DFT results

With DFT (r2SCAN), we obtain for antiperovskite Co₃InN a zero point energy of 47.9 meV/atom and an isochoric specific heat at 298 K of 0.351 J/(g K).